Calculated properties

LC-ωPBE-D3(BJ)/SMD//B3LYP-D4 gives Ti silicate Ti-O scission by HF$_{2}$⁻ (Ti(OH)$_{3}$-OSi(OH)$_{3}$ cluster, aqueous phase) (with 3 extra explicit water molecules and 1 M etchant, route where the new group first attaches to the metal) (remark: this method missed its lab check; includes the metal's uptake of water; the metal may hold too few waters; forms with a further bridge, which can be much lower, were left out) a Gibbs free energy of the third intermediate (bond intact, new non-water ligand on the metal) relative to the separated reactants at 25 °C of -34.7 kJ mol⁻¹ and a G(TS4) − G(separated reactants) for Ti-O cleavage at 25 °C of -28.7 kJ mol⁻¹. ωB97M-V/SMD//B3LYP-D4 gives the aqueous cleavage of the Si-N bond of Si(NHSiH3)(NH2)2-NHSiH3 (a cluster model of silicon nitride) by two HF (3 further explicit waters, etchant at 1 mol/L, its parts already together, associative path) (remark: this method missed its lab check) a Gibbs free energy change for forming the third intermediate (adduct) from the isolated reactants at 25 °C of -97.4 kJ mol⁻¹, a ΔG(TS4) vs. separated reactants (H transfer, 25 °C) of -57.8 kJ mol⁻¹, a ΔG(INT4) vs. separated reactants (adduct, 25 °C) of -57.9 kJ mol⁻¹, a ΔG‡ of TS5 measured from the separated reactants (H-transfer step, 25 °C) of -57.3 kJ mol⁻¹, a Gibbs energy change from the separated reactants to the fifth intermediate (adduct) at 25 °C of -65.9 kJ mol⁻¹ and a free energy of the sixth transition state (Si-N bond breaking) relative to the isolated reactants at 25 °C of -52.4 kJ mol⁻¹.